Relaxed structures from a DFT study of these cases:
- an O vacancy with added N near the interface of HfO2 on GaN(0001)
- an O vacancy near the interface of HfO2 on GaN(0001)

They can include metastable forms and reference structures, such as a clean host or a free molecule. Learned potentials proposed many of the starting structures, and made any amorphous part.

A periodic cell (Ga75H4Hf36N76O72, charge -1), relaxed in r2SCAN:
263
Lattice="11.4785 0 0 -0.4415 11.47 0 0.3635 -0.1144 23.3649" pbc="T T T"
N 6.72 0.42 0.079
N 8.951 2.606 0.083
N 5.777 3.377 0.085
N 2.57 3.975 0.116
N 10.981 4.729 0.15
N 4.896 6.378 0.114
N 1.839 7.027 0.127
N 10.253 7.874 0.092
N 1 10.254 0.108
N 0.572 1.592 0.184
N 7.002 8.636 0.204
N 4.168 9.347 0.21
N 8.012 5.638 0.268
N 9.332 10.928 0.32
N 3.673 0.977 0.37
Ga 4.371 4.569 0.72
Ga 0.559 8.429 0.693
Ga 8.82 9.078 0.714
Ga 8.485 0.848 0.777
Ga 10.735 2.916 0.814
Ga 7.546 3.789 0.778
Ga 1.265 5.267 0.793
Ga 9.839 6.112 0.822
Ga 5.842 10.078 0.838
Ga 2.802 10.595 0.764
Ga 5.397 1.627 0.871
Ga 2.249 2.203 0.894
Ga 6.631 6.861 0.94
Ga 3.557 7.606 0.878
Ga -0.334 11.388 0.981
N 8.471 0.765 2.746
N 4.446 4.578 2.72
N 0.516 8.396 2.701
N 8.884 9.139 2.718
N 5.383 1.543 2.804
N 2.271 2.26 2.831
N 10.68 3.007 2.786
N 7.577 3.82 2.752
N 1.36 5.323 2.759
N 9.779 6.107 2.777
N 6.666 6.86 2.845
N 3.58 7.624 2.81
N 5.828 9.979 2.795
N 2.732 10.669 2.758
N -0.373 11.417 2.879
Ga 6.716 0.276 3.428
Ga 3.612 0.981 3.407
Ga 8.905 2.538 3.406
Ga 5.798 3.339 3.395
Ga 2.697 4.063 3.402
Ga 11.087 4.806 3.409
Ga 8.022 5.593 3.427
Ga 4.889 6.338 3.427
Ga 1.799 7.109 3.397
Ga 10.227 7.9 3.381
Ga 7.134 8.67 3.41
Ga 4.06 9.42 3.404
Ga 0.984 10.141 3.424
Ga 9.311 10.915 3.409
Ga 0.506 1.751 3.461
N 5.806 3.316 5.349
N 6.705 0.244 5.37
N 3.605 0.994 5.358
N 0.5 1.764 5.398
N 8.901 2.531 5.368
N 2.707 4.07 5.36
N 11.093 4.824 5.371
N 8.014 5.6 5.377
N 4.912 6.36 5.373
N 1.815 7.118 5.362
N 10.218 7.893 5.352
N 7.135 8.654 5.368
N 4.05 9.409 5.362
N 0.956 10.163 5.379
N 9.327 10.931 5.363
Ga 11.537 -0.029 6.001
Ga 8.466 0.743 6.017
Ga 5.375 1.516 5.973
Ga 2.278 2.274 5.984
Ga 10.662 3.047 6.032
Ga 7.578 3.811 5.996
Ga 4.475 4.578 5.994
Ga 1.379 5.337 6.011
Ga 9.782 6.112 6.012
Ga 6.68 6.877 6.011
Ga 3.583 7.633 6.004
Ga 0.496 8.387 6.023
Ga 8.895 9.156 6.029
Ga 5.812 9.926 6.006
Ga 2.724 10.68 6.001
N 5.386 1.5 7.911
N 2.281 2.278 7.924
N 7.587 3.808 7.942
N 4.488 4.58 7.935
N 2.716 10.684 7.946
N 11.535 -0.011 7.951
N 8.469 0.729 7.965
N 10.672 3.054 7.994
N 1.382 5.341 7.973
N 9.776 6.113 7.97
N 6.676 6.884 7.97
N 3.578 7.633 7.964
N 0.486 8.39 7.98
N 8.893 9.165 7.987
N 5.804 9.92 7.954
Ga 3.618 1.011 8.544
Ga 5.809 3.283 8.534
Ga 6.695 0.226 8.596
Ga 0.531 1.76 8.605
Ga 8.898 2.512 8.588
Ga 2.727 4.054 8.555
Ga 11.093 4.851 8.643
Ga 8.004 5.603 8.587
Ga 4.906 6.363 8.603
Ga 1.817 7.126 8.618
Ga 7.127 8.671 8.646
Ga 4.044 9.417 8.602
Ga 0.938 10.192 8.575
Ga 10.195 7.888 8.657
Ga 9.354 10.939 8.655
N 6.702 0.212 10.539
N 3.642 1.02 10.464
N 8.889 2.491 10.535
N 5.812 3.267 10.454
N 2.762 4.046 10.491
N 7.98 5.598 10.533
N 0.932 10.206 10.508
N 0.569 1.77 10.557
N 11.103 4.877 10.626
N 4.88 6.366 10.568
N 1.797 7.126 10.598
N 10.183 7.891 10.616
N 7.115 8.688 10.597
N 4.029 9.424 10.553
N 9.376 10.947 10.62
Ga 7.553 3.789 11.049
Ga 2.361 2.275 11.146
Ga 4.527 4.536 11.127
Ga 1.455 5.282 11.145
Ga 0.465 8.46 11.136
Ga 2.706 10.729 11.085
Ga 8.444 0.694 11.191
Ga 5.396 1.506 11.162
Ga 10.674 3.045 11.15
Ga 6.672 6.901 11.156
Ga 3.564 7.665 11.201
Ga 11.58 0.002 11.275
Ga 9.706 6.119 11.306
Ga 5.769 9.953 11.284
Ga 8.877 9.172 11.36
O 7.495 3.693 12.906
O 4.817 4.235 12.949
H 8.851 9.259 12.909
O 2.51 11.031 12.867
O 5.359 1.304 12.961
O 2.517 2.398 13.037
N 10.622 2.893 12.98
O 2.066 5.279 12.951
O 6.412 6.899 12.996
O 0.627 8.636 13.009
O 0.351 0.072 13.147
O 8.29 0.634 13.117
O 9.238 6.258 13.079
O 3.388 7.871 13.086
O 5.625 9.928 13.134
Hf 8.867 2.521 13.871
Hf 1.53 7.053 13.902
Hf 0.65 1.968 13.976
Hf 6.466 5.099 14.101
Hf 3.918 0.837 14.167
Hf 5.141 8.044 14.187
Hf 3.351 4.345 14.333
Hf 1.237 10.224 14.351
O 4.71 6.032 14.622
O 11.432 5.995 14.694
Hf 6.908 11.117 14.664
Hf 9.42 6.18 15.017
O 6.814 9.027 14.972
O 8.837 4.136 15.084
O 1.917 0.81 15.185
O 1.505 3.401 15.23
O 3.109 10.432 15.156
O 10.454 1.845 15.422
O 2.414 5.908 15.435
O 5.57 0.4 15.548
O 4.007 2.55 15.454
O 1.458 8.277 15.496
O 7.775 1.703 15.597
O 7.421 6.381 15.601
O 6.046 4.111 15.799
O -0.146 10.163 15.816
O 8.562 10.709 15.885
O 4.301 8.37 16.131
O 9.694 7.936 16.241
Hf 0.688 4.936 16.327
Hf 7.821 8.814 16.647
Hf 10.715 0.182 16.686
Hf 6.024 2.227 16.696
O 9.974 5.243 16.846
Hf 4.204 10.394 16.848
Hf 9.329 3.11 16.905
Hf 2.521 2.198 17.003
Hf 2.983 7.123 17.005
O 6.25 10.178 17.128
Hf -0.004 8.586 17.183
O 4.642 5.849 17.317
O 2.41 4.338 17.381
Hf 6.674 5.464 17.428
O 0.707 6.582 17.524
O 0.848 1.209 17.57
O 7.523 3.45 17.631
O 11.364 3.609 17.631
O 3.549 0.502 17.704
O 6.877 7.513 17.935
O 2.053 8.895 17.871
O 9.799 1.419 18.074
O 4.417 2.821 18.108
O 10.66 10.199 18.215
O 6.11 0.918 18.357
O 8.212 9.574 18.662
Hf 3.814 4.715 18.802
Hf 10.392 5.606 18.845
O 8.417 5.801 18.805
O 4.439 9.821 18.841
O 3.065 6.717 19.081
O 10.41 7.642 19.128
Hf 11.526 2.266 19.2
Hf 6.389 10.568 19.154
O 5.859 4.856 19.259
O 2.136 2.731 19.355
Hf 4.316 1.153 19.611
O 10.056 3.721 19.651
Hf 7.936 7.592 19.711
Hf 2.861 8.934 19.71
Hf 9.652 10.488 19.951
O 11.404 0.575 20.335
O 2.35 10.731 20.342
O 8.357 0.173 20.431
O 6.457 8.932 20.446
O 5.703 0.058 20.739
O 5.534 2.511 20.698
O 1.339 5.129 20.743
O 1.351 7.907 20.839
O 3.889 4.705 20.962
O 9.044 8.762 21.011
O 10.043 5.905 21.076
O 4.006 7.928 21.125
Hf 6.146 4.415 21.162
O 6.9 6.465 21.176
O 11.176 9.865 21.239
O 11.662 2.864 21.302
O 7.921 3.42 21.275
Hf 10.841 7.832 21.288
O 2.953 1.484 21.352
Hf 2.129 3.345 21.434
Hf 2.632 6.441 21.406
Hf 7.08 1.335 21.488
Hf 1.449 -0.054 21.614
Hf 9.977 3.934 21.673
Hf 5.789 8.027 22.049
H 8.272 5.762 22.642
H 3.985 0.967 22.716
H 9.8 10.816 22.673

A periodic cell (Ga75H4Hf36N76O72, charge +1), relaxed in r2SCAN:
263
Lattice="11.4785 0 0 -0.4415 11.47 0 0.3635 -0.1144 23.3649" pbc="T T T"
N 6.717 0.429 0.08
N 8.954 2.611 0.095
N 5.775 3.397 0.076
N 2.566 3.984 0.113
N 4.885 6.399 0.124
N 1.832 7.033 0.126
N 10.251 7.877 0.092
N 0.996 10.263 0.113
N 0.569 1.603 0.204
N 10.975 4.729 0.153
N 6.997 8.647 0.203
N 4.159 9.359 0.206
N 8.003 5.65 0.272
N 9.33 10.937 0.323
N 3.666 0.993 0.382
Ga 4.368 4.587 0.709
Ga 0.554 8.436 0.69
Ga 8.816 9.084 0.701
Ga 8.481 0.855 0.779
Ga 10.734 2.922 0.828
Ga 7.544 3.802 0.772
Ga 1.256 5.274 0.786
Ga 9.829 6.117 0.815
Ga 5.832 10.088 0.834
Ga 2.799 10.608 0.762
Ga 5.393 1.645 0.859
Ga 2.242 2.215 0.906
Ga 6.625 6.872 0.943
Ga 3.546 7.623 0.879
Ga -0.337 11.399 0.985
N 8.45 0.778 2.749
N 4.428 4.597 2.716
N 0.498 8.411 2.701
N 8.866 9.153 2.712
N 5.366 1.562 2.799
N 10.662 3.023 2.809
N 7.556 3.837 2.751
N 1.342 5.341 2.757
N 9.76 6.125 2.776
N 6.647 6.877 2.848
N 3.56 7.643 2.814
N 5.809 9.994 2.795
N 2.716 10.685 2.76
N 2.252 2.277 2.851
N -0.389 11.432 2.893
Ga 6.692 0.291 3.421
Ga 3.601 0.993 3.396
Ga 8.874 2.554 3.391
Ga 5.774 3.357 3.385
Ga 2.682 4.089 3.388
Ga 11.069 4.833 3.394
Ga 8.002 5.612 3.417
Ga 4.869 6.357 3.421
Ga 1.781 7.128 3.392
Ga 10.209 7.919 3.371
Ga 7.115 8.686 3.402
Ga 4.041 9.437 3.402
Ga 0.972 10.152 3.414
Ga 9.286 10.925 3.393
Ga 0.487 1.765 3.463
N 5.766 3.335 5.347
N 6.671 0.264 5.37
N 3.58 1.007 5.358
N 0.467 1.786 5.446
N 8.853 2.551 5.365
N 2.681 4.1 5.356
N 11.065 4.864 5.369
N 7.983 5.624 5.371
N 4.881 6.383 5.375
N 1.787 7.142 5.364
N 10.192 7.923 5.352
N 7.104 8.675 5.366
N 4.016 9.433 5.367
N 0.934 10.176 5.379
N 9.289 10.946 5.356
Ga 2.284 2.307 5.932
Ga 11.056 11.419 5.949
Ga 8.429 0.756 6.001
Ga 5.345 1.538 5.972
Ga 10.596 3.102 5.962
Ga 7.529 3.842 5.976
Ga 4.447 4.606 5.991
Ga 1.356 5.367 5.998
Ga 9.741 6.15 5.996
Ga 6.648 6.9 6.001
Ga 3.554 7.658 5.999
Ga 0.468 8.404 6.024
Ga 8.858 9.173 6.022
Ga 5.778 9.944 5.996
Ga 2.695 10.698 6.009
N 5.329 1.525 7.92
N 2.246 2.31 7.922
N 7.53 3.841 7.925
N 4.439 4.602 7.94
N 5.761 9.939 7.947
N 11.489 -0.003 7.95
N 8.428 0.743 7.957
N 10.603 3.11 7.995
N 1.355 5.371 7.969
N 9.728 6.153 7.963
N 6.637 6.906 7.967
N 3.543 7.662 7.966
N 0.452 8.425 7.992
N 8.855 9.196 7.985
N 2.668 10.714 7.967
Ga 0.462 1.799 8.177
Ga 8.806 2.533 8.538
Ga 5.761 3.309 8.533
Ga 6.642 0.241 8.576
Ga 3.568 1.031 8.567
Ga 2.687 4.087 8.566
Ga 11.066 4.931 8.6
Ga 7.959 5.627 8.582
Ga 4.868 6.389 8.595
Ga 1.789 7.16 8.618
Ga 7.085 8.692 8.633
Ga 4.007 9.443 8.606
Ga 0.902 10.215 8.611
Ga 10.158 7.927 8.653
Ga 9.305 10.958 8.666
N 6.643 0.233 10.516
N 3.532 1.066 10.493
N 8.796 2.516 10.486
N 5.758 3.287 10.457
N 2.7 4.043 10.502
N 7.937 5.61 10.536
N 11.07 4.962 10.595
N 4.835 6.383 10.562
N 1.768 7.149 10.602
N 10.148 7.938 10.611
N 7.069 8.707 10.585
N 3.984 9.46 10.563
N 0.864 10.257 10.553
N 9.335 10.967 10.629
Ga 10.474 3.228 10.974
Ga 7.479 3.812 11.081
Ga 4.481 4.564 11.134
Ga 6.625 6.922 11.147
Ga 2.655 10.752 11.113
Ga 8.386 0.701 11.153
Ga 5.342 1.526 11.158
Ga 1.436 5.312 11.159
Ga 3.539 7.692 11.204
Ga 0.437 8.469 11.164
Ga 2.352 2.338 11.31
Ga 9.647 6.194 11.292
Ga 5.733 9.974 11.283
N 0.367 1.859 11.433
Ga 8.816 9.186 11.358
Ga 11.037 11.379 11.48
N 10.903 2.521 12.644
O 5.415 1.278 12.945
O 7.623 3.646 12.937
O 4.852 4.228 12.932
O 2.106 5.226 12.941
H 8.814 9.267 12.908
O 2.498 11.062 12.892
O 6.429 6.906 12.986
O 0.666 8.575 13.027
O 8.331 0.58 13.059
O 9.278 6.256 13.072
O 3.415 7.867 13.085
O 5.673 9.935 13.141
O 2.7 2.411 13.154
O -0.114 11.336 13.332
Hf 8.989 2.387 13.861
Hf 1.587 6.985 13.904
Hf 0.833 1.797 14.017
Hf 6.484 5.091 14.067
Hf 4.021 0.785 14.193
Hf 5.152 8.026 14.21
Hf 3.408 4.271 14.364
Hf 1.327 10.107 14.402
O 4.754 6.029 14.622
Hf 6.949 11.047 14.607
O 0.017 5.944 14.687
O 9.249 4.036 14.959
Hf 9.496 6.164 15.01
O 6.853 8.973 14.983
O 3.251 10.357 15.119
O 2.037 0.724 15.222
O 1.54 3.326 15.237
O 10.577 1.757 15.3
O 2.466 5.834 15.433
O 7.879 1.728 15.466
O 4.073 2.493 15.492
O 1.555 8.206 15.5
O 5.679 0.382 15.551
O 7.506 6.231 15.55
O 6.085 4.06 15.739
O 8.608 10.693 15.846
O -0.031 10.101 15.879
O 9.742 7.912 16.225
O 4.358 8.326 16.17
Hf 0.733 4.886 16.328
Hf 10.777 0.123 16.675
Hf 6.056 2.205 16.701
Hf 7.893 8.825 16.66
Hf 9.407 3.09 16.853
O 9.972 5.232 16.874
Hf 4.281 10.356 16.861
Hf 2.575 2.159 17.047
Hf 3.02 7.08 17.005
O 6.302 10.144 17.143
Hf 0.034 8.529 17.244
O 4.694 5.797 17.299
O 2.455 4.298 17.384
Hf 6.723 5.43 17.412
O 0.745 6.525 17.521
O 0.888 1.162 17.555
O 7.591 3.429 17.554
O 11.394 3.553 17.592
O 3.609 0.462 17.704
O 6.95 7.467 17.877
O 2.07 8.846 17.881
O 9.839 1.398 18.001
O 4.475 2.788 18.104
O 10.661 10.169 18.216
O 6.165 0.893 18.349
O 8.237 9.54 18.673
Hf 3.867 4.694 18.801
O 8.434 5.765 18.846
O 4.468 9.799 18.848
Hf 10.41 5.582 18.854
O 3.12 6.684 19.069
O 10.47 7.622 19.111
Hf 11.559 2.229 19.188
O 5.911 4.807 19.241
Hf 6.424 10.544 19.169
O 2.17 2.666 19.329
Hf 4.352 1.112 19.626
O 10.101 3.686 19.639
Hf 7.932 7.558 19.717
Hf 2.886 8.907 19.714
Hf 9.671 10.448 19.963
O 11.413 0.547 20.323
O 2.367 10.703 20.342
O 8.387 0.14 20.434
O 6.463 8.89 20.431
O 5.735 0.024 20.741
O 5.562 2.475 20.699
O 1.387 5.093 20.725
O 1.376 7.868 20.827
O 3.936 4.678 20.958
O 9.065 8.707 21.002
O 10.082 5.874 21.075
O 4.018 7.906 21.129
Hf 6.18 4.385 21.155
O 6.898 6.44 21.187
O 11.197 9.835 21.241
O 0.223 2.835 21.295
O 7.953 3.385 21.268
Hf 10.869 7.8 21.294
O 2.98 1.457 21.35
Hf 2.164 3.32 21.43
Hf 2.66 6.414 21.418
Hf 7.111 1.313 21.487
Hf 1.465 -0.078 21.608
Hf 10.01 3.903 21.666
Hf 5.792 8.015 22.059
H 8.267 5.764 22.643
H 3.969 0.985 22.727
H 9.8 10.842 22.676

A periodic cell (Ga75H4Hf36N76O72, charge +1), relaxed in r2SCAN:
263
Lattice="11.4785 0 0 -0.4415 11.47 0 0.3635 -0.1144 23.3649" pbc="T T T"
N 6.719 0.424 0.079
N 8.954 2.606 0.095
N 5.776 3.383 0.092
N 2.57 3.977 0.115
N 4.894 6.38 0.119
N 1.836 7.028 0.118
N 10.251 7.874 0.096
N 1.003 10.257 0.113
N 0.565 1.587 0.197
N 10.982 4.728 0.159
N 6.995 8.636 0.204
N 4.165 9.349 0.22
N 8.011 5.641 0.272
N 9.326 10.925 0.32
N 3.671 0.978 0.373
Ga 4.367 4.575 0.717
Ga 0.555 8.429 0.691
Ga 8.816 9.077 0.71
Ga 8.484 0.852 0.778
Ga 10.732 2.92 0.826
Ga 7.546 3.792 0.779
Ga 1.264 5.271 0.787
Ga 9.836 6.115 0.822
Ga 5.845 10.088 0.827
Ga 2.796 10.601 0.776
Ga 5.394 1.634 0.868
Ga 2.247 2.209 0.888
Ga 6.626 6.863 0.939
Ga 3.549 7.603 0.867
Ga -0.345 11.379 0.98
N 8.468 0.765 2.749
N 4.442 4.579 2.72
N 0.513 8.396 2.702
N 8.881 9.139 2.718
N 5.38 1.545 2.803
N 2.268 2.261 2.828
N 10.679 3.007 2.795
N 7.576 3.82 2.755
N 1.359 5.325 2.756
N 9.777 6.107 2.779
N 6.665 6.861 2.846
N 3.576 7.625 2.803
N 5.826 9.981 2.787
N 2.73 10.671 2.766
N -0.377 11.415 2.878
Ga 6.713 0.276 3.427
Ga 3.612 0.983 3.407
Ga 8.902 2.538 3.409
Ga 5.797 3.34 3.394
Ga 2.695 4.063 3.4
Ga 11.087 4.808 3.41
Ga 8.021 5.593 3.428
Ga 4.888 6.338 3.423
Ga 1.799 7.109 3.396
Ga 10.225 7.899 3.381
Ga 7.133 8.668 3.408
Ga 4.061 9.417 3.401
Ga 0.983 10.139 3.426
Ga 9.307 10.914 3.411
Ga 0.507 1.748 3.462
N 5.802 3.318 5.348
N 6.7 0.245 5.369
N 3.601 0.997 5.357
N 0.497 1.765 5.399
N 8.897 2.533 5.371
N 2.702 4.072 5.358
N 11.09 4.826 5.372
N 8.01 5.603 5.378
N 4.907 6.363 5.369
N 1.811 7.121 5.361
N 10.213 7.895 5.353
N 7.13 8.657 5.365
N 4.046 9.411 5.359
N 0.951 10.165 5.379
N 9.322 10.932 5.365
Ga 11.53 -0.027 6.005
Ga 8.46 0.746 6.018
Ga 5.371 1.522 5.973
Ga 2.272 2.279 5.986
Ga 10.656 3.05 6.032
Ga 7.572 3.814 5.996
Ga 4.469 4.582 5.992
Ga 1.373 5.34 6.011
Ga 9.777 6.114 6.013
Ga 6.674 6.88 6.01
Ga 3.576 7.636 6.004
Ga 0.489 8.388 6.024
Ga 8.888 9.159 6.031
Ga 5.806 9.93 6.006
Ga 2.719 10.683 5.999
N 5.383 1.5 7.91
N 2.278 2.278 7.925
N 7.584 3.807 7.941
N 4.485 4.581 7.931
N 2.713 10.684 7.943
N 11.531 -0.011 7.954
N 8.466 0.727 7.965
N 10.67 3.054 7.993
N 1.38 5.341 7.971
N 9.773 6.112 7.971
N 6.672 6.884 7.968
N 3.575 7.633 7.962
N 0.482 8.39 7.978
N 8.889 9.164 7.987
N 5.801 9.919 7.952
Ga 3.615 1.008 8.546
Ga 5.807 3.283 8.535
Ga 6.693 0.223 8.598
Ga 0.528 1.76 8.608
Ga 8.895 2.51 8.589
Ga 2.726 4.055 8.558
Ga 11.093 4.851 8.643
Ga 8.002 5.601 8.589
Ga 4.904 6.362 8.604
Ga 1.816 7.125 8.62
Ga 7.124 8.668 8.649
Ga 4.042 9.414 8.604
Ga 0.937 10.189 8.577
Ga 10.194 7.886 8.661
Ga 9.351 10.937 8.66
N 6.698 0.211 10.538
N 3.636 1.02 10.462
N 8.886 2.49 10.532
N 5.808 3.268 10.453
N 2.761 4.046 10.49
N 7.974 5.598 10.532
N 0.928 10.207 10.507
N 0.568 1.769 10.559
N 11.1 4.878 10.625
N 4.876 6.367 10.565
N 1.793 7.127 10.595
N 10.179 7.889 10.615
N 7.112 8.688 10.597
N 4.024 9.424 10.551
N 9.372 10.945 10.621
Ga 10.666 3.048 11.146
Ga 7.549 3.789 11.053
Ga 4.522 4.54 11.134
Ga 0.46 8.46 11.142
Ga 2.701 10.731 11.092
Ga 8.438 0.695 11.199
Ga 5.39 1.511 11.163
Ga 2.359 2.28 11.157
Ga 1.454 5.283 11.151
Ga 6.665 6.901 11.161
Ga 3.558 7.666 11.207
Ga 11.575 0.001 11.281
Ga 9.696 6.119 11.311
Ga 5.762 9.955 11.291
Ga 8.871 9.172 11.369
O 7.5 3.681 12.906
O 4.825 4.238 12.949
O 2.07 5.277 12.949
H 8.853 9.253 12.916
O 2.498 11.04 12.866
O 5.354 1.309 12.956
O 2.517 2.402 13.04
N 10.627 2.895 12.976
O 6.411 6.895 12.997
O 0.628 8.636 13.008
O 0.34 0.085 13.145
O 8.288 0.631 13.117
O 9.232 6.242 13.079
O 3.39 7.869 13.084
O 5.612 9.93 13.134
Hf 8.854 2.509 13.89
Hf 1.533 7.05 13.904
Hf 0.661 1.964 13.996
Hf 6.483 5.095 14.106
Hf 3.921 0.836 14.173
Hf 5.143 8.048 14.188
Hf 3.353 4.341 14.338
Hf 1.239 10.215 14.355
O 4.715 6.022 14.618
O 11.437 5.99 14.691
Hf 6.912 11.114 14.679
Hf 9.429 6.184 15.022
O 6.823 9.025 14.96
O 8.841 4.133 15.081
O 1.923 0.809 15.18
O 1.508 3.403 15.236
O 3.111 10.428 15.151
O 10.459 1.847 15.423
O 2.421 5.91 15.435
O 5.57 0.402 15.547
O 4.008 2.552 15.452
O 1.459 8.279 15.492
O 7.78 1.696 15.591
O 7.428 6.381 15.596
O 6.054 4.109 15.799
O -0.14 10.169 15.817
O 8.569 10.708 15.887
O 4.306 8.367 16.121
O 9.703 7.937 16.238
Hf 0.694 4.942 16.332
Hf 7.828 8.809 16.641
Hf 10.714 0.178 16.694
Hf 6.025 2.226 16.703
O 9.981 5.244 16.845
Hf 4.206 10.391 16.845
Hf 9.341 3.114 16.912
Hf 2.53 2.203 17.012
Hf 2.987 7.126 17.008
O 6.256 10.18 17.113
Hf 0.002 8.589 17.182
O 4.653 5.855 17.312
O 2.419 4.344 17.384
Hf 6.688 5.461 17.426
O 0.716 6.588 17.527
O 0.85 1.217 17.564
O 7.531 3.444 17.628
O 11.371 3.625 17.649
O 3.555 0.503 17.699
O 6.89 7.508 17.93
O 2.066 8.899 17.864
O 9.807 1.424 18.078
O 4.427 2.822 18.103
O 10.668 10.199 18.218
O 6.113 0.916 18.359
O 8.219 9.57 18.655
Hf 3.829 4.717 18.794
O 8.426 5.79 18.808
O 4.447 9.819 18.835
Hf 10.403 5.597 18.851
O 3.08 6.722 19.087
O 10.402 7.635 19.133
Hf 6.395 10.565 19.143
Hf 11.533 2.261 19.2
O 5.87 4.852 19.253
O 2.156 2.712 19.35
Hf 4.315 1.145 19.609
O 10.062 3.71 19.66
Hf 7.951 7.588 19.701
Hf 2.865 8.946 19.706
Hf 9.653 10.484 19.952
O 11.403 0.575 20.338
O 2.351 10.747 20.325
O 8.359 0.167 20.425
O 6.464 8.927 20.434
O 5.704 0.049 20.737
O 5.534 2.507 20.698
O 1.337 5.127 20.72
O 1.349 7.913 20.824
O 3.894 4.709 20.955
O 9.045 8.76 21.015
O 10.051 5.897 21.084
O 4.002 7.947 21.138
Hf 6.156 4.406 21.15
O 6.903 6.462 21.175
O 11.178 9.865 21.246
O 11.683 2.859 21.314
O 7.926 3.41 21.282
Hf 10.842 7.831 21.281
O 2.956 1.482 21.367
Hf 2.149 3.349 21.412
Hf 2.629 6.445 21.376
Hf 7.081 1.325 21.474
Hf 1.449 -0.051 21.603
Hf 9.984 3.928 21.672
Hf 5.799 8.018 22.027
H 8.275 5.76 22.643
H 3.981 0.962 22.717
H 9.796 10.813 22.673
